{"compound": "lanthanum aluminum indium oxide (La2AlInO6)", "space_group": "R-3", "method": "M06-SX", "remark": "doubtful: it includes the strain energy of another functional's geometry", "mixing energy relative to LaAlO3 and LaInO3 in the R-3c structure [meV per atom]": 26.73}